Within r2SCAN, In3AgAu3Pd2 (space group P-62m, hexagonal) (10 GPa) is found to have a volumetric change of -6.650 %. Hg2ZnSSe2 (space group P3m1, trigonal) (1.5 GPa) was studied in r2SCAN, where its volumetric change equals -1.911 %. Within r2SCAN, Bi2Sr5OTe (space group P4/mmm, tetragonal) (1.5 GPa) is found to have a volumetric change of -3.497 %. MgGeZnSe3 (space group P3m1, trigonal) (0.5 GPa) was studied in HSE06, where its volumetric change equals -0.705 %. ZnTe (space group P6_3/mmc, hexagonal) (4 GPa) was studied in PBEsol, where its volumetric change equals -7.938 %. Al2SSe2 (space group I4_1md, tetragonal) (1 GPa) was studied in HSE06, where its volumetric change equals -3.231 %. Co3Nb (space group I4/mmm, tetragonal) (6 GPa) was studied in PBEsol, where its volumetric change equals -2.399 %. CuMnV10Si4 (space group I-42m, tetragonal) (10 GPa) was studied in r2SCAN, where its volumetric change equals -4.288 %. Within r2SCAN, NiBa2P2 (space group I4/mmm, tetragonal) (2 GPa) is found to have a volumetric change of -5.349 %. NbPt2SSe5 (space group P3m1) (at 1 GPa) was studied in r2SCAN+D3(BJ), where its volumetric change equals -2.808 %. Hg2PbTe3 (space group P-3m1, trigonal) (3 GPa) was studied in r2SCAN, where its volumetric change equals -5.293 %. ZnSn2Cd2Se5 (space group R3m, rhombohedral) (1.5 GPa) was studied in r2SCAN, where its volumetric change equals -2.197 %. Within r2SCAN, Pt5W (space group P4/mmm, tetragonal) (10 GPa) is found to have a volumetric change of -3.260 %. Within r2SCAN, ZnSnPbSe3 (space group I4mm, tetragonal) (3 GPa) is found to have a volumetric change of -6.231 %. BaSrRu2O6 (space group P63/mmc) (at 2 GPa) was studied in r2SCAN, where its volumetric change equals -1.365 %. Within r2SCAN, W7Nb (space group P4/mmm, tetragonal) (16 GPa) is found to have a volumetric change of -4.738 %. SnInCa (space group P6_3/mmc, hexagonal) (0.5 GPa) was studied in r2SCAN, where its volumetric change equals -1.170 %. Within HSE06, TaCs2OBr5 (space group I4mm, tetragonal) (6 GPa) is found to have a volumetric change of -24.79 %. Sr2TeSe2 (space group I4/mmm, tetragonal) (4 GPa) was studied in HSE06, where its volumetric change equals -9.165 %. Co2CrGe (space group P4/mmm, tetragonal) (6 GPa) was studied in PBEsol, where its volumetric change equals -2.473 %. Within r2SCAN, BiNiNO (space group P4/nmm, tetragonal) (6 GPa) is found to have a volumetric change of -4.864 %. Al9NiMoTa (space group R3, rhombohedral) (10 GPa) was studied in r2SCAN, where its volumetric change equals -6.341 %. CuPd (space group R-3m, rhombohedral) (3 GPa) was studied in r2SCAN, where its volumetric change equals -1.652 %. XeF2 (space group I4/mmm) (at 8 GPa) was studied in HSE06+D3, where its volumetric change equals -27.69 %. Within r2SCAN, TiCoGe (space group P-62m) (at 2.5 GPa) is found to have a volumetric change of -1.373 %. Within PBEsol, Zr5Ti3Co2Ag6 (space group I4mm) (at 10 GPa) is found to have a volumetric change of -6.913 %. Within r2SCAN, In2Ca3O6 (space group I4/mmm, tetragonal) (12 GPa) is found to have a volumetric change of -8.348 %. InSc2O (space group R-3m, rhombohedral) (3 GPa) was studied in r2SCAN, where its volumetric change equals -2.612 %. Within r2SCAN, Sc3NiZn2 (space group P-3m1) (at 12 GPa) is found to have a volumetric change of -9.972 %. hcp Cd (space group P6_3/mmc, hexagonal) (4.5 GPa) was studied in r2SCAN (remark: doubtful: the k-mesh, or the interpolation on it, may be too coarse), where its volumetric change equals -8.129 %. Within r2SCAN, Al4Ru5Nb (space group P4/mmm, tetragonal) (6 GPa) is found to have a volumetric change of -2.482 %. Within r2SCAN, Pd3Rh2 (space group R-3m, rhombohedral) (2 GPa) is found to have a volumetric change of -0.894 %.